At the HSE06 on r²SCAN geometries level, an In atom (bonded to 6 O; 3.42 Å from the defect) at interstitial H (charge -1; as H on metal; nearest metals Ga at 1.6 Å, Ga at 1.6 Å, Ga at 2.5 Å, Ga at 3.1 Å and Ga at 3.3 Å) in a-In–Ga–Zn–O with cation ratio In:Ga:Zn = 1:4:1 (remark: such values missed their lab check, which had only other elements; a learned potential made the glass; usually not the lowest form at this charge; includes a lasting rearrangement of the glass) shows a quadrupole coupling C_Q of ¹¹⁵In of 246 MHz. At the r²SCAN level, an In atom (bonded to 6 O; to 7 O without the defect; 2.50 Å from the defect) at interstitial H (charge -1; as a hydroxyl; nearest metals In at 2.4 Å, In at 2.5 Å, In at 2.5 Å, In at 2.6 Å and Ga at 3.0 Å) in amorphous In-Ga oxide (In:Ga = 2:1) (remark: such values missed their lab check, which had only other elements; a learned potential made the glass; metals trap two of the electrons, and in HSE06 such forms are almost never as stable as charge +1; includes a lasting rearrangement of the glass) shows a quadrupole coupling C_Q of ¹¹⁵In of 163 MHz and a field-gradient asymmetry η of 0.70. At the r²SCAN level, an In atom (bonded to 6 O at 2.14 to 2.19 Å) in In2O3 with an amorphous structure (quenched structure 7, no defects) (remark: such values missed their lab check, which had only other elements; a learned potential made the glass) shows a quadrupole coupling C_Q of ¹¹⁵In of 87 MHz and a field-gradient asymmetry η of 0.53. At the HSE06 on r²SCAN geometries level, an In atom (bonded to 6 O at 2.06 to 2.32 Å) in amorphous In-Ga-Zn oxide (In:Ga:Zn = 3:1:1) (defect-free, quenched sample 6) (remark: such values missed their lab check, which had only other elements; a learned potential made the glass) shows a quadrupole coupling C_Q of ¹¹⁵In of -326 MHz.